Simulation summary

1. short-circuited Mo(110)/Pca2_1-Hf0.5Zr0.5O2(001)/Mo(110) heterostructure, 6 cation layers thick, ordered alloy, bcc Mo strained to match the film, abrupt interfaces, single domain, polarization referenced to cubic fluorite: RPBE on r2SCAN+rVV10 geometries (remark: the same calculation in HSE06 missed its lab check; the film is so thin that its interfaces distort its middle) electron Schottky barrier height with polarization pointing away from the interface 1.38 eV, electron Schottky barrier height with polarization pointing toward the interface 1.24 eV, p-type Schottky barrier with polarisation pointing away from the interface 2.80 eV, p-type Schottky barrier with polarisation pointing towards the interface 2.93 eV